G0W0@HSE06 predicts that C-type Pm₂O₃ (start: HSE06) (remark: 4f levels left out) has a smallest direct quasiparticle gap from G0W0 on top of HSE06 of 6.11 eV and a smallest vertical gap relative to the band gap Eg, both from HSE06-based G₀W₀ of 0.04 eV.

G0W0@HSE06 predicts that PbSe₂ [#227] (start: HSE06) has a smallest direct quasiparticle gap from G0W0 on top of HSE06 of 0.47 eV and a smallest vertical gap relative to the band gap Eg, both from HSE06-based G₀W₀ of 0.16 eV.